Simulation summary

At the learned potential, on a structure that it relaxed and DFT didn't level, a (112)-oriented surface of La-Rh-In compound LaRhIn2 [Cmcm] shows an adsorption energy of C by a learned potential, which relaxed the structure of 3.17 eV, an adsorption energy of CH3 by a learned potential, which relaxed the structure of 0.54 eV and an adsorption energy of C less that of CH3 by a learned potential, which relaxed the structure of 2.63 eV. According to PET-MAD, on a structure that it relaxed and DFT didn't, a (11-20)-oriented surface of Sc-Zr-Cu-Sn compound ScZrCu4Sn2 [P-6m2] has an adsorption energy of C by a learned potential, which relaxed the structure of 2.03 eV. At the learned potential, on a structure that it relaxed and DFT didn't level, the (011) surface of Fe2AsP [P21/m] shows an adsorption energy of C by a learned potential, which relaxed the structure of 2.83 eV, an adsorption energy of O by a learned potential, which relaxed the structure of 0.29 eV and an adsorption energy of C less that of O by a learned potential, which relaxed the structure of 2.54 eV. According to learned potential, on a structure that it relaxed and DFT didn't, a (110)-oriented surface of Rh-Pd-Al compound RhPdAl2 [Fm-3m] has an adsorption energy of C by a learned potential, which relaxed the structure of 3.19 eV, an adsorption energy of CH3 by a learned potential, which relaxed the structure of 0.89 eV and an adsorption energy of C less that of CH3 by a learned potential, which relaxed the structure of 2.30 eV. At the learned potential, on a structure that it relaxed and DFT didn't level, a (100)-oriented surface of La-Ir-Sn compound LaIr2Sn2 [P4/nmm] shows an adsorption energy of C by a learned potential, which relaxed the structure of 2.07 eV. At the PET-MAD, on a structure that it relaxed and DFT didn't level, a (010)-oriented surface of molybdenum arsenide (MoAs2) [Cmc2_1] shows an adsorption energy of C by a learned potential, which relaxed the structure of 2.78 eV, an adsorption energy of O by a learned potential, which relaxed the structure of 0.69 eV and an adsorption energy of C less that of O by a learned potential, which relaxed the structure of 2.09 eV. According to learned potential, on a structure that it relaxed and DFT didn't, a (0001)-oriented surface of Pt-In-Sn compound Pt2In2Sn [P6_3/mmc] has an adsorption energy of C by a learned potential, which relaxed the structure of 4.54 eV, an adsorption energy of CH3 by a learned potential, which relaxed the structure of 0.98 eV and an adsorption energy of C less that of CH3 by a learned potential, which relaxed the structure of 3.56 eV. According to PET-MAD, on a structure that it relaxed and DFT didn't, a (010)-oriented surface of samarium nickel antimonide (SmNi4Sb) [Cmmm] has an adsorption energy of C by a learned potential, which relaxed the structure of 1.86 eV, an adsorption energy of O by a learned potential, which relaxed the structure of -0.45 eV and an adsorption energy of C less that of O by a learned potential, which relaxed the structure of 2.31 eV. At the PET-MAD, on a structure that it relaxed and DFT didn't level, a (100)-oriented surface of Tb-Ni-Sn compound TbNi4Sn [F-43m] shows an adsorption energy of C by a learned potential, which relaxed the structure of 1.99 eV, an adsorption energy of O by a learned potential, which relaxed the structure of -0.81 eV and an adsorption energy of C less that of O by a learned potential, which relaxed the structure of 2.80 eV. At the learned potential, on a structure that it relaxed and DFT didn't level, a (110)-oriented surface of Rh-Hf-Sn compound Rh2HfSn [Fm-3m] shows an adsorption energy of C by a learned potential, which relaxed the structure of 2.04 eV. According to learned potential, on a structure that it relaxed and DFT didn't, CaCu5-type LaCu5(10-10) has an adsorption energy of C by a learned potential, which relaxed the structure of 2.52 eV. At the PET-MAD, on a structure that it relaxed and DFT didn't level, a (103)-oriented surface of terbium cobalt phosphide (TbCo2P2) [I4/mmm] shows an adsorption energy of C by a learned potential, which relaxed the structure of 3.54 eV, an adsorption energy of CH3 by a learned potential, which relaxed the structure of 0.65 eV and an adsorption energy of C less that of CH3 by a learned potential, which relaxed the structure of 2.88 eV.